Computed values

scheelite erbium orthovanadate was studied in DFT-HSE06 (remark: 4f levels left out), where its calculated electronic band gap equals 4.27 eV.
Ba2C3 in C2/m was studied in DFT-r2SCAN, where its calculated electronic band gap equals 0.44 eV.
Within DFT-HSE06, Bi₆Ti₄O₁₇ in No. 1 is found to have a calculated electronic band gap of 3.64 eV.
HgZn₄BeTe₆ in No. 21 was studied in G0W0 with spin-orbit coupling, where its calculated electronic band gap equals 2.00 eV.
BaSrLaAlO5 in P4/nmm was studied in DFT-HSE06, where its calculated electronic band gap equals 4.14 eV.
Within DFT-HSE06, ordered Mg₀.₂Cd₀.₈O in No. 87 is found to have a calculated electronic band gap of 1.34 eV.
ordered Na₀.₇₅Li₀.₂₅CO₂ in No. 1 was studied in r2SCAN+rVV10, where its calculated electronic band gap equals 3.72 eV.
NaBC in No. 194 was studied in DFT-HSE06, where its calculated electronic band gap equals 1.81 eV.
Within DFT-HSE06, LaGaTeO₆ in No. 163 is found to have a calculated electronic band gap of 5.28 eV.
Mg₃₁Zn₈RuO₄₀ in No. 123 was studied in DFT-HSE06, where its calculated electronic band gap equals 2.62 eV.
Within DFT-HSE06, BiB₇O₁₂ in No. 1 is found to have a calculated electronic band gap of 6.28 eV.
BiIrS in P213 was studied in DFT-r2SCAN, where its calculated electronic band gap equals 0.96 eV.
Fe2Pt3Bi in I4/mmm was studied in DFT-r2SCAN, where its calculated electronic band gap equals 0.00 eV.
Ruddlesden–Popper Ba₃Zr₂O₇ was studied in DFT-HSE06, where its calculated electronic band gap equals 4.68 eV.
defect chalcopyrite ZnGa2Se4 in I-4 (start: r²SCAN) was studied in GW (G₀W₀@r2SCAN), where its calculated electronic band gap equals 2.95 eV. When it is measured, the band gap is 2.2 eV (defect chalcopyrite, 298 K, approximate).
Within DFT-HSE06, Zn₆ScTi₂O₄N₅ in No. 36 is found to have a calculated electronic band gap of 3.47 eV.
Na₆Sn₂(BO₃)₄(SO₄) in No. 203 was studied in DFT-r2SCAN, where its calculated electronic band gap equals 4.38 eV.
Within DFT-HSE06, CeBiHf6Si8O32 in Cm is found to have a calculated electronic band gap of 0.99 eV.
Within DFT-HSE06, GaGeSe in R-3m is found to have a calculated electronic band gap of 0.94 eV.
Zn₁₅SiSe₆S₁₀ in No. 160 was studied in DD-RSH-CAM with spin-orbit coupling, where its calculated electronic band gap equals 2.28 eV.
AlS in P-62c was studied in DFT-HSE06, where its calculated electronic band gap equals 2.38 eV.
Sr₃CdB₈S₁₆ in No. 3 was studied in DFT-HSE06, where its calculated electronic band gap equals 2.80 eV.
Within DD-r2SCANH with spin-orbit coupling, bismuthinite (bismuth sulfide) is found to have a calculated electronic band gap of 1.48 eV. Experiment gives Bi2S3 (Pnma) a band gap of 1.3 eV (orthorhombic).
Li2H3IO6 in P63 was studied in r2SCAN+rVV10, where its calculated electronic band gap equals 3.33 eV.
Within DFT-r2SCAN, NaVN₂ in No. 146 is found to have a calculated electronic band gap of 1.37 eV.
ScTi3Sn7SbO16 in C2/m was studied in DFT-HSE06, where its calculated electronic band gap equals 1.90 eV.
Lu₂HfO₄S in No. 166 was studied in DD-r2SCANH with spin-orbit coupling, where its calculated electronic band gap equals 5.32 eV.
hübnerite (manganese tungstate) was studied in r2SCAN+U, where its calculated electronic band gap equals 2.58 eV.
TlMoO₃ in No. 221 was studied in r2SCAN+rVV10, where its calculated electronic band gap equals 0.00 eV.
NaAlSiTeSe₂S in No. 1 was studied in DFT-HSE06, where its calculated electronic band gap equals 2.85 eV.
AgCd₈ in No. 139 was studied in DFT-r2SCAN, where its calculated electronic band gap equals 0.00 eV.
zinc-blende AlP in F-43m was studied in r2SCAN+rVV10, where its calculated electronic band gap equals 1.87 eV. When AlP (F-43m) is measured, the band gap is 2.43 eV (zincblende, 300 K, indirect).